PET-MAD, by classical dynamics predicts that RbLi3ZnO3 (Cmme) (element: Li, temperature: 600, vacancies: 2) has an activation energy for Li diffusion with 2% Li vacancies from MD with a universal potential of 0.41 eV. PET-MAD, by classical dynamics predicts that RbLiO (Pnma) (element: Li, temperature: 600, vacancies: 2) has an activation energy for Li diffusion with 2% Li vacancies from MD with a universal potential of -0.01 eV.